We ran HSE06 on UB3H12 (Fm-3c) and found that its computed E_gap is 2.40 eV. When C11H13ClN2O5S (P-1) is calculated with HSE06, the computed E_gap is 3.28 eV. When CuLi4H5 (R-3m) is calculated with HSE06, the computed E_gap is 2.00 eV. When C10H7Br2NO2 (P-1) is calculated with HSE06, the computed E_gap is 4.08 eV.